Calculated properties

formula & space group & case & functional & remark & result \\
\hline
Co2AgCu3 & P4/mmm & - & PBEsol+SOC & - & magnetization M 0.6 μ_B/atom \\
Pt$_{8}$Ti & I4/mmm & -3% axial strain in the [110] direction & r2SCAN & - & density of electronic states g(E) within roughly 0.2 eV on either side of the Fermi level 0.892 states/eV per atom; energy difference ΔE with respect to the unstrained lattice 7.849 meV atom⁻¹; longitudinal stress in uniaxial tension (+) or compression (−) -5.323 GPa \\
AlMo$_{3}$C$_{2}$ & P6$_{3}$/mmc & in the unit cell of Mo$_{3}$GaC$_{2}$ & PET-OMat-S (machine-learned potential) & - & isotropic shear modulus μ (Hill approximation) 109.2 GPa; Hill Young's modulus E$_{H}$ 278.3 GPa; C$_{11}$ 325.5 GPa; C$_{12}$ 107.5 GPa; C$_{13}$ 163.8 GPa; C$_{33}$ 342.6 GPa \\
BeMg2Se2Te & P3m1 & - & PBEsol+SOC & - & calculated band gap E$_{g}$ 2.0 eV \\
HgAg$_{2}$SiSeTe$_{3}$ & P1 & - & TPSS & doubtful: it includes the strain energy of another functional's geometry & energy per atom referenced to the Cm-ordered phase with 67% unlike pairs 43.33 meV atom⁻¹ \\
BiCu$_{2}$AgF$_{8}$ & I-4 & -1.2% axial strain in the [110] direction & r2SCAN & - & energy difference ΔE with respect to the unstrained lattice 0.699 meV atom⁻¹; longitudinal stress in uniaxial tension (+) or compression (−) -1.321 GPa \\
CTe$_{2}$ & P4$_{2}$/mnm & at 1 GPa & r²SCAN+D3(BJ) & - & cell volume per atom 33 Å^3/atom \\
ScAgV2O7 & C2 & -2.4% uniaxial strain along [100], other dimensions held & HSE06 & - & calculated lowest direct band-gap energy E$_{dir}$ 3.592 eV; energy difference ΔE with respect to the unstrained lattice 4.488 meV atom⁻¹; longitudinal stress in uniaxial tension (+) or compression (−) -4.012 GPa \\
Hf$_{4}$InC$_{2}$Bi & P-6m2 & - & MACE-MPA-0 (machine-learned potential) & without LO-TO splitting & highest Γ-point phonon frequency 450 1/cm \\
Ta3AgAu & Fmm2 & Fmm2 order & HSE06 & - & calculated band gap E$_{g}$ 0.0 eV \\
CaZn2O3 & I-4m2 & - & WC & - & conduction-band effective mass 0.26 mₑ \\
GeSc$_{2}$Se$_{2}$Te$_{2}$ & R-3m & - & PET-OMAD-S (machine-learned potential) & without LO-TO splitting & highest Γ-point phonon frequency 273 1/cm \\
W$_{2}$VTa & Fm-3m & - & r2SCAN & - & mass per unit volume 15.83 g/cm³; average nearest-neighbor distance 2.733 angstrom; lattice constant a 6.313 angstrom; mean distance d$_{avg}$ of the 8 nearest atoms from the V site 2.733 angstrom \\
MnFe2PdNi2 & Pmmm & at 1.5 GPa & PBEsol & - & lattice constant a 2.559 angstrom; cell length b 3.547 angstrom; unit-cell edge length c 7.629 angstrom; mass per unit volume 9.360 g/cm³; average nearest-neighbor distance 2.460 angstrom; shortest Pd nearest-neighbour distance 2.559 angstrom \\
Ru4Al5Ge & Cmmm & - & r2SCAN & - & density of electronic states g(E) within roughly 0.2 eV on either side of the Fermi level 0.194 states/eV per atom \\
CuTlSe & P4/nmm & - & r²SCAN+rVV10 & - & isotropic shear modulus μ (Hill approximation) 8.21 GPa; Hill Young's modulus E$_{H}$ 22.89 GPa; C$_{11}$ 57.65 GPa; C$_{12}$ 20.95 GPa; C$_{13}$ 32.17 GPa; C$_{33}$ 39.56 GPa \\